Q: What does HSE06 (relaxed in HSE06) give for O interstitial in low-density amorphous InGaZnO4 (5.53 g/cm³) (where, in charge state 0, a peroxide bond joins an O lying 1.96 Å from Zn and 2.13 Å from In to an O lying 2.18, 2.24 and 2.33 Å from three In atoms) (remark: a learned potential made the glass; not checked against measurements, and a related check on crystals missed; one site in one model; includes a lasting rearrangement of the glass)?
A: The effective correlation energy U is -1.14 eV.

Q: What does HISS give for amorphous In-Ga-O (In:Ga = 1:2) containing one interstitial O2 molecule (void-edge site that at charge 0 holds triplet O2 bound end-on to In, O–In = 2.48 Å, distal O not bonded to a metal) (remark: a learned potential made the glass; not checked against measurements, and a related check on crystals missed; one site in one model)?
A: The effective correlation energy U is 0.09 eV.

Task: estimate the HSE06 result for vacant O site near the boundary between non-crystalline Al2O3 and non-crystalline SiO2 (d = 2.1 Å from interface 2 into a-Al2O3, local coordination 3 × Al) (remark: one site in one model; includes a wider rearrangement of the stack; this method missed its lab check).
Answer: spacing of the (q/q−1) and (q+1/q) charge transition levels, U_eff = ε(q/q−1) − ε(q+1/q), at q = 0 2.68 eV

Task: estimate the r²SCAN result for vacant O site near the boundary between non-crystalline Al2O3 and non-crystalline InGa3Zn2O8 (d = 0.7 Å from interface 1 into a-Al2O3, local coordination 3 × Al) (remark: one site in one model; a lower structure may be missing; the same calculation in HSE06 missed its lab check).
Answer: spacing of the (q/q−1) and (q+1/q) charge transition levels, U_eff = ε(q/q−1) − ε(q+1/q), at q = +1 -1.03 eV

Task: estimate the TASK result for vacant N site near the boundary between non-crystalline Al2O3 and non-crystalline Si3N4 (a-Si3N4 side, 0.2 Å from interface 2, local coordination 2 Al + 2 Si) (remark: one site in one model; the defect moves or rebonds away from this site; includes a wider rearrangement of the stack; not converged with the cell's size; the same calculation in HSE06 missed its lab check).
Answer: spacing of the (q/q−1) and (q+1/q) charge transition levels, U_eff = ε(q/q−1) − ε(q+1/q), at q = +2 -1.90 eV

Q: What does TASK give for an N vacancy near the interface of Si3N4 on polar GaN surfaces (a-Si3N4/GaN(0001) Ga-face, interface 1, 1.2 Å into the a-Si3N4, site bonded to 1 Ga and 2 Si) (remark: one site in one model; the same calculation in HSE06 missed its lab check)?
A: The spacing of the (q/q−1) and (q+1/q) charge transition levels, U_eff = ε(q/q−1) − ε(q+1/q), at q = +2 is -0.64 eV, the spacing of the (q/q−1) and (q+1/q) charge transition levels, U_eff = ε(q/q−1) − ε(q+1/q), at q = +1 is 2.40 eV and the spacing of the (q/q−1) and (q+1/q) charge transition levels, U_eff = ε(q/q−1) − ε(q+1/q), at q = 0 is 0.09 eV.

Q: What does HSE06 give for V_O near the Al2O3/Al0.25Ga0.75N(0001) interface (interface 2 between Al0.25Ga0.75N (N face, (000-1)) and amorphous Al2O3, 1.1 Å into the Al2O3, 3 Al nearest neighbours) (remark: one site in one model; the defect moves or rebonds away from this site; not converged with the cell's size; this method missed its lab check)?
A: The spacing of the (q/q−1) and (q+1/q) charge transition levels, U_eff = ε(q/q−1) − ε(q+1/q), at q = -1 is 0.34 eV.

Q: What does TASK give for an S vacancy near the interface of amorphous Al2O3 on one-layer MoS2 (in monolayer MoS2, 1.5 Å from interface 2, coordinated by 3 Mo) (remark: one site in one model; a nearby site is lower; a lower state of another sort isn't counted; a broken-symmetry spin state; the same calculation in HSE06 missed its lab check)?
A: The spacing of the (q/q−1) and (q+1/q) charge transition levels, U_eff = ε(q/q−1) − ε(q+1/q), at q = 0 is 1.34 eV and the spacing of the (q/q−1) and (q+1/q) charge transition levels, U_eff = ε(q/q−1) − ε(q+1/q), at q = -1 is 0.61 eV.

Q: What does TASK give for an N vacancy near the interface of pseudomorphic Al0.25Ga0.75N on GaN(0001) (3.6 Å into the GaN from interface 2, the N face, (000-1), of GaN against Al0.25Ga0.75N, at a site bonded to 4 Ga) (remark: one site in one model; the same calculation in HSE06 missed its lab check)?
A: The spacing of the (q/q−1) and (q+1/q) charge transition levels, U_eff = ε(q/q−1) − ε(q+1/q), at q = +2 is -0.19 eV, the spacing of the (q/q−1) and (q+1/q) charge transition levels, U_eff = ε(q/q−1) − ε(q+1/q), at q = +1 is 2.78 eV and the spacing of the (q/q−1) and (q+1/q) charge transition levels, U_eff = ε(q/q−1) − ε(q+1/q), at q = 0 is 0.05 eV.

Task: estimate the r²SCAN result for an O2 molecule at an interstitial site in amorphous InGaZnO with an In:Ga:Zn ratio of 1:3:6 (site next to a void, relaxing at q = 0 to triplet O2 with no O–metal bonds) (remark: a learned potential made the glass; not checked against measurements, and a related check on crystals missed; one site in one model).
Answer: effective correlation energy U -0.08 eV

Q: What does HISS give for O interstitial in amorphous In-Zn-O (In:Zn = 1:3) (at a site where it rests at charge 0 as a peroxide ion, with O bonded to Zn at 2.08 Å, In at 2.27 Å, and O bonded to Zn at 2.02 Å, Zn at 2.02 Å, Zn at 2.05 Å) (remark: a learned potential made the glass; not checked against measurements, and a related check on crystals missed; a single hole may be bound too weakly; one site in one model; includes a lasting rearrangement of the glass)?
A: The effective correlation energy U is -1.44 eV.

Q: What does HSE06 give for a C vacancy near the interface of SiO2 on the polar faces of 4H-SiC (0.6 Å into the 4H-SiC from interface 2, the C face, (000-1), of 4H-SiC against SiO2, at a site bonded to 4 Si) (remark: one site in one model; the defect moves or rebonds away from this site; this method missed its lab check)?
A: The spacing of the (q/q−1) and (q+1/q) charge transition levels, U_eff = ε(q/q−1) − ε(q+1/q), at q = +1 is 0.50 eV and the spacing of the (q/q−1) and (q+1/q) charge transition levels, U_eff = ε(q/q−1) − ε(q+1/q), at q = 0 is 1.04 eV.